| compound | space group | functional | result |
|---|---|---|---|
| YSbO4 | C2/c | r²SCAN | Bader partial charge averaged over Y sites 2.30 e; Bader partial charge averaged over Sb sites 3.02 e; Bader partial charge averaged over O sites -1.33 e |
| Ta3TeBr7 | Cm | HSE06 | calculated bandgap 1.46 eV |
| CaLa2Bi9 | P4/mmm, #123 | r2SCAN+rVV10 | Ca 3d projected DOS at the Fermi level (states/eV per Ca atom) 0.22; La 5d projected DOS at the Fermi level (states/eV per La atom) 0.45; La 4f projected DOS at the Fermi level (states/eV per La atom) 0.19; Bi 6s projected DOS at the Fermi level (states/eV per Bi atom) 0.034; Bi 6p projected DOS at the Fermi level (states/eV per Bi atom) 0.48 |
| Ba6Pt3Bi | P21/m, #11 | r²SCAN | Ba 5p electron count per atom (filled states) 6.0; Ba 5p-band center vs. EF (occupied states) -14.07 eV; Pt 5d electron count per atom (filled states) 9.6; Pt 5d-band center vs. EF (occupied states) -2.79 eV; Bi 6s electron count per atom (filled states) 1.9; Bi 6s-band center vs. EF (occupied states) -10.08 eV |
| ScHf2InN | P4/mmm | r²SCAN | electronic density of states N(EF) with SO coupling 0.64 per eV per atom |
| Na2Mn(CO3)(PO4) | P21/m | r2SCAN+U | calculated minimum direct energy gap 1.37 eV |
| TmIr2 | Fd-3m | r²SCAN | interband contribution to ε2 at 3 eV 15; interband contribution to ε2 at 5 eV 6.6 |
| EuCl3 (europium(III) chloride) | P21/m, #11 | r2SCAN+rVV10 | stiffness matrix element C44 27.8 GPa; stiffness matrix element C55 15.2 GPa; stiffness matrix element C66 28.1 GPa; stiffness matrix element C15 0.2 GPa; stiffness matrix element C25 1.7 GPa; stiffness matrix element C35 1.5 GPa |